Crystal; Space group; Functional; Remark; Result; experiment
BaCe2O2N2; R-3m; DFT-r2SCAN; -; computed band gap 1.16 eV; -
cubic perovskite KTaO3(100) slab; -; DFT-PBEsol; -; ionization energy 4.55 eV; -
Mg2Si5N8(111) slab; #9; DFT-r2SCAN; may be polar; surface energy 2.30 J/m2; -
Fe3In5O12; #187; DFT-HSE06; -; computed least direct gap 3.09 eV; -
Sn2GeSi; Cm; DFT-r2SCAN; -; "density 5.05 g/cm³; energy above competing phases 67 meV/atom; cohesive energy 3.70 eV/atom"; -
Pd3Se4; #227; DFT-r2SCAN; -; computed band gap 0.00 eV; -
BiCr2O5(021) slab; #14; DFT-r2SCAN; may be polar; surface energy 1.13 J/m2; -
Li4Ni3Pd3Nb2O16; #12; r²SCAN+U; -; computed least direct gap 0.86 eV; -
PtTcO4; I41md; DFT-r2SCAN; -; net moment 0.00 μB/atom; -
CoAlO3; R3c; DFT-r2SCAN; -; computed band gap 1.69 eV; -
CaNi3Se4; #14; DFT-r2SCAN; -; "largest atomic moment 0.50 μB; magnetisation 0.00 T; size of the spin polarisation at Fermi level 6 %"; -
Fe4Rh3Pd; #129; DFT-r2SCAN; -; volume 13.5 Å³/atom; -
Ag2IrWO6; #2; DFT-r2SCAN; -; "density 8.43 g/cm³; energy above competing phases 57 meV/atom; cohesive energy 5.00 eV/atom; states at Fermi level 0.17 per eV per atom"; -
Ag3GaI4; #194; r²SCAN+rVV10; -; volume 29.8 Å³/atom; -
YCoIn2; #74; DFT-r2SCAN; -; energy of formation -0.37 eV/atom; -
SrLaYBiSe6; #14; DFT-r2SCAN; -; net moment 0.00 μB/atom; -
Li4Pm2TlIn(001) slab; #123; r²SCAN+rVV10; -; surface energy 1.04 J/m2; -
As2Se3; #12; DFT-HSE06; -; computed band gap 1.08 eV; As2Se3 (amorphous): optical gap 1.75 eV (approximate)
ZrSi2S6; #15; r²SCAN+rVV10; -; computed least direct gap 2.12 eV; -
Cu2RuTe3; #6; r²SCAN+rVV10; -; "density 8.27 g/cm³; energy above competing phases 58 meV/atom; cohesive energy 3.93 eV/atom; states at Fermi level 0.22 per eV per atom"; -
Co7Zn; #225; DFT-r2SCAN; -; "shear modulus 67 GPa; Young's modulus 180 GPa"; -
FeScSe3; #42; r²SCAN+rVV10; -; "density 4.68 g/cm³; energy above competing phases 52 meV/atom; cohesive energy 4.57 eV/atom"; -
TiGeO2; Cmmm; r²SCAN+U; -; energy of formation -2.28 eV/atom; -
Sn3Se7; #2; r²SCAN+rVV10; -; energy of formation -0.39 eV/atom; -